C32H26P2O4 (P-1) by r2SCAN+D3(BJ) => Voigt–Reuss–Hill shear modulus 5.74 GPa, VRH Young's modulus 15.00 GPa, Poisson's ratio (Voigt–Reuss–Hill average) 0.307